First-principles data

formula; symmetry; system; theory; remark; result
WCo3Al2; #123; (1 1 0) slab, 3.9 Å thick layer; DFT-r2SCAN; -; "D(E) averaged from about 0.2 eV below to about 0.2 eV above EF 0.403 states/eV per atom; near-EF spin polarization 3.04 %; highest spin moment of any atom 1.704 Bohr magnetons"
CaIr2Sn2; #129; -; DFT-PBEsol; -; lowest zone-centre optic mode frequency (negative when imaginary) 31.57 cm^-1
HfRuGa; #189; (10-10) slab, 18.2 Å thick layer; DFT-PBEsol; -; D(E) averaged from about 0.2 eV below to about 0.2 eV above EF 0.517 states/eV per atom
RuCo4Ni2; #107; (1 0 0) slab, 5.0 Å thick layer; PET-OMat-S (machine-learned potential); doubtful: the cells may differ in a second way, such as a distortion that only some of them made, so their differences needn't come from the stated change; surface energy σ 2.35 J/m2
SrPbScBiO6; #146; -; DFT-r2SCAN; -; "directionally averaged hole effective mass (harmonic mean) 1.703 m_0; Hill shear modulus 49.40 GPa; Hill Young's modulus EH 131.4 GPa; max. Γ phonon freq. (computed cell) 697.1 cm^-1; ν_VRH 0.330; longitudinal sound speed in the polycrystalline material 5.067 km/s"
La3AlO; #221; -; DFT-HSE06; -; D(E) averaged from about 0.4 eV below to about 0.4 eV above EF 0.489 states/eV per atom
ZrS2Br2; P-1; sheet, 4 layers; HISS; -; CBM effective mass 3.32 m_0
CsRbPdS2; #44; (1 0 0) slab, 11.0 Å thick layer; r2SCAN+SOC; -; ionization energy 2.47 eV
Nb2Mo2CN3; #10; P substituting for N (P_N) (site 2 of 3), 1/12 substitution; DFT (LDA); doubtful: it includes the strain energy of another functional's geometry; ΔE_sub 4.42 eV
KTcCl6; #166; -; DFT-r2SCAN; -; mean atomic volume 25.9 Å³/atom
RbMnO4; Pnma; (001) surface, 7.6 Å film; optPBE-vdW; doubtful: it includes the strain energy of another functional's geometry; surface energy σ 0.23 J/m2
Ca2Ni4InSb3; #21; Sr substituting for Ca (Sr_Ca), 1/6 substitution; DFT-PBEsol; -; ΔE_sub -0.05 eV